When Be2(HSO4)2(SO4) (space group P1) is calculated with PBE, the theoretical E_gap is 6.16 eV.